compound  case  functional  remark  standard deviation of the whole ESR pattern from In, Ga and H hyperfine splittings (mean over 10 sites) [mT]  standard deviation of the whole ESR pattern from In, Ga and H hyperfine splittings (lowest of 10 sites) [mT]  standard deviation of the whole ESR pattern from In, Ga and H hyperfine splittings (highest of 10 sites) [mT]  scatter (1σ) of the standard deviation of the whole ESR pattern from In, Ga and H hyperfine splittings (over 10 sites) [mT]
amorphous InGaZnO4 of low density (5.53 g/cm³)  interstitial H (charge 0; with a neutral H atom or a hole on O)  r2SCAN meta-GGA  not checked against measurements; a learned potential made the glass; such forms are almost never the stable ones; most sites ionize in HSE06  17.9  10.3  34.1  7.4